We ran r2SCAN meta-GGA on Re3Ge7 (Cmcm, no. 63) (remark: with spin-orbit coupling) and found that its decomposition energy ΔEd (compound minus competing phases) is 58 meV/atom. When L12 hafnium trialuminide is calculated with r2SCAN meta-GGA (remark: with spin-orbit coupling), the decomposition energy ΔEd (compound minus competing phases) is 31 meV/atom.